{"formula": "rhombohedral Pr2CoAlO6", "sg": "R-3, #148", "xc": "r2SCAN meta-GGA", "energy of formation [eV/atom]": -3.0}
{"formula": "orthorhombic LaTeBr", "sg": "Pnma, #62", "xc": "r2SCAN+D4", "energy of formation [eV/atom]": -2.1}
{"formula": "hexagonal HoZrS2", "sg": "P63/mmc, #194", "xc": "DFT (PBE)", "energy of formation [eV/atom]": -1.7}
{"formula": "trigonal MgPdCd", "sg": "P-3m1, #164", "xc": "r2SCAN meta-GGA", "energy of formation [eV/atom]": -0.5}
{"formula": "InTaO3", "sg": "P4mm", "xc": "DFT (PBE)", "energy of formation [eV/atom]": -2.1}
{"formula": "rhombohedral PbF3", "sg": "R-3m, #166", "case": "spin polarization neglected", "xc": "r2SCAN meta-GGA", "energy of formation [eV/atom]": -2.3}
{"formula": "tetragonal zirconium silicon telluride", "sg": "P4/nmm, #129", "xc": "DFT (PBE)", "energy of formation [eV/atom]": -0.8}
{"formula": "hexagonal CdZr2N2Cl4", "sg": "P63mc, #186", "xc": "r2SCAN+rVV10", "energy of formation [eV/atom]": -1.9}
{"formula": "tetragonal Cs2AuSbCl6", "sg": "I4/mmm, #139", "xc": "r2SCAN meta-GGA", "energy of formation [eV/atom]": -1.4}
{"formula": "monoclinic TmYb2NbO6", "sg": "P21/c, #14", "xc": "DFT (PBE)", "energy of formation [eV/atom]": -3.1}
{"formula": "tetragonal EuIr2Ge2", "sg": "I4/mmm, #139", "xc": "r2SCAN meta-GGA", "energy of formation [eV/atom]": -0.8}
{"formula": "cubic Ra2LuNbO6", "sg": "Fm-3m, #225", "xc": "r2SCAN meta-GGA", "energy of formation [eV/atom]": -3.3}
{"formula": "tetragonal Gd5Ag2Au8In5", "sg": "I4/mmm, #139", "xc": "r2SCAN meta-GGA", "energy of formation [eV/atom]": -0.7}
{"formula": "rhombohedral Tl2CdTe2", "sg": "R-3m, #166", "xc": "r2SCAN+rVV10", "energy of formation [eV/atom]": -0.3}
{"formula": "trigonal BaOs2O6", "sg": "P-31m, #162", "case": "spin polarization neglected", "xc": "r2SCAN meta-GGA", "energy of formation [eV/atom]": -1.6}
{"formula": "tetragonal Li8SnSi", "sg": "I41/a, #88", "xc": "r2SCAN meta-GGA", "energy of formation [eV/atom]": -0.3}
{"formula": "cubic V6BeAl", "sg": "Pm-3, #200", "xc": "DFT (PBE)", "energy of formation [eV/atom]": 0.0}
{"formula": "Ba2Ge", "sg": "P42/mnm", "xc": "DFT (PBE)", "energy of formation [eV/atom]": -0.4}
{"formula": "triclinic Ca4Gd3At17", "sg": "P1, #1", "xc": "r2SCAN meta-GGA", "energy of formation [eV/atom]": -1.4}
{"formula": "monoclinic Li6SiS4I2", "sg": "P21, #4", "xc": "r2SCAN meta-GGA", "energy of formation [eV/atom]": -1.3}
{"formula": "monoclinic Li2Al2SeSCl4", "sg": "Cc, #9", "xc": "r2SCAN+rVV10", "energy of formation [eV/atom]": -1.7}
{"formula": "monoclinic gadolinium tantalate", "sg": "P2/c, #13", "xc": "r2SCAN meta-GGA", "energy of formation [eV/atom]": -3.5}
{"formula": "Y2BiSe3I3", "sg": "Pmmn", "xc": "r2SCAN+D4", "energy of formation [eV/atom]": -1.5}
{"formula": "CuTaS2", "sg": "P63mc", "xc": "r2SCAN+rVV10", "energy of formation [eV/atom]": -0.9}
{"formula": "cubic MgMnNi6", "sg": "Fm-3m, #225", "xc": "r2SCAN meta-GGA", "energy of formation [eV/atom]": -0.1}
{"formula": "orthorhombic Mn5(NH3)2Se5", "sg": "Imm2, #44", "xc": "r2SCAN+rVV10", "energy of formation [eV/atom]": -0.7}
{"formula": "rhombohedral GdO2H", "sg": "R-3m, #166", "xc": "DFT (PBE)", "energy of formation [eV/atom]": -2.5}
{"formula": "hexagonal Ba3Ag2AuBi3", "sg": "P-62m, #189", "xc": "r2SCAN meta-GGA", "energy of formation [eV/atom]": -0.8}
{"formula": "PdPtF6", "sg": "R-3", "xc": "DFT (PBE)", "energy of formation [eV/atom]": -1.3}
{"formula": "Ac2NiTcO6", "sg": "P2/c", "xc": "r2SCAN+U", "energy of formation [eV/atom]": -2.7}
{"formula": "KFeS2", "sg": "R-3c", "xc": "r2SCAN meta-GGA", "energy of formation [eV/atom]": -0.9}
{"formula": "orthorhombic scandium arsenate", "sg": "Cmmm, #65", "xc": "DFT (PBE)", "energy of formation [eV/atom]": -2.1}